Computed values

V substituting for Mo in a sheet of WMoS4 (1 in 6) was studied in r2SCAN+rVV10, where its electron work function equals 5.99 eV. Within r2SCAN+SOC, Au3In3Sn in R-3 (remark: doubtful: it includes the strain energy of another functional's geometry) is found to have a formation energy of -0.15 eV/atom. rhombohedral Ti₈PbSi₃N₄ in R3̄m, rhombohedral was studied in BEEF-vdW (remark: doubtful: it includes the strain energy of another functional's geometry), where its formation energy equals -0.96 eV/atom. A neutral Al vacancy in V5Al2C3 in R-3m (40-atom cell, from the pure elements) was studied in PET-OMAD-S (machine-learned potential), where its E_f equals 2.66 eV. A neutral Ba vacancy in BaSrRhGe in R3m (28-atom cell) was studied in DFT (r2SCAN), where its mean radial shift ⟨Δr⟩ of the defect's first neighbours (negative if inward) equals 0.028 angstrom and its largest atomic shift in the host crystal equals 0.148 angstrom. Within DFT-LDA, trigonal Zr₃SiS₈ in P3̄m1, trigonal is found to have a computed energy band gap of 0.00 eV. A tellurium dopant on a selenium site (Te_Se) (3-fold site) in rhombohedral Mo₃Se₄ in R3̄, rhombohedral (6.25% Te-doped) was studied in hybrid DFT (HSE06), where its computed maximum gap around the Fermi energy equals 1.393 eV and its computed energy gap between occupied and unoccupied states equals 0.098 eV. In the lab, undoped Mo3Se4 (Chevrel phase, R-3) shows a band gap of 0 eV (a metal, no gap). Mn4Co2SiGe in P-4m2 was studied in PBEsol+DMFT, where its computed energy band gap equals 0.00 eV. tetragonal WRhPt₁₄ in P4/mmm, tetragonal was studied in PBEsol+DMFT, where its long-time d-shell moment in the paramagnet (maximum over sites) equals 0.243 μ_B and its largest unscreened (instantaneous) d-shell local moment equals 1.284 μ_B. monoclinic In₂Al(001) surface in C2/c, monoclinic (13.3-Å-thick slab) was studied in HISS (remark: doubtful: it includes the strain energy of another functional's geometry), where its specific surface energy equals 0.54 J/m^2. tetragonal MoNi₂Cu(110) surface in P4/mmm, tetragonal (5.5-Å-thick slab) was studied in DFT (PBEsol) (remark: doubtful), where its mean density of states in a window of roughly ±0.2 eV centred on EF equals 0.723 states/eV per atom. A sheet of Pd2Se3 in Cmcm (1 layer) was studied in GW (G₀W₀@r2SCAN), where its computed Eg^dir equals 1.595 eV. A gold dopant on a platinum site (Au_Pt) in rhombohedral SrCaPtAl in R3m, rhombohedral (25% Au-doped) was studied in DFT-LDA, where its mean density of states in a window of roughly ±0.4 eV centred on EF equals 0.778 states/eV per atom. Within DFT (PBEsol), a silicon dopant on an aluminum site (Si_Al) in tetragonal Ca₂AlO₄ in I4/mmm, tetragonal (1 out of 5) is found to have a mean density of states in a window of roughly ±0.4 eV centred on EF of 0.659 states/eV per atom. Mg3La4Ge in P4/mmm was studied in hybrid DFT (HSE06), where its mean density of states in a window of roughly ±0.4 eV centred on EF equals 0.710 states/eV per atom. rhombohedral IrCu₃(112̄0) surface in R3̄m, rhombohedral (3.9-Å-thick slab) was studied in r2SCAN+SOC, where its computed energy band gap equals 0.00 eV.